According to r²SCAN with HSE06 band edges, the interface between crystalline Mo3AlN4 and a-Al2O3, with 2 O/nm² at the interface (remark: a learned potential made the glass; doubtful) has a p-SBH of 4.105 eV.

At the r²SCAN with hybrid band edges level, the a-GaO1.09N0.27–GaN interface (remark: a learned potential made the glass) shows a valence band offset (hole barrier) of 0.302 eV.

According to r²SCAN with HSE06 band edges, Mo3Sc on amorphous ZrO2 (remark: a learned potential made the glass; doubtful) has a p-SBH of 4.207 eV.

At the r²SCAN with HSE06 band edges level, the interface between crystalline CuRu and a-Al2O3, with 2 O/nm² at the interface (remark: a learned potential made the glass; doubtful) shows a p-SBH of 3.315 eV.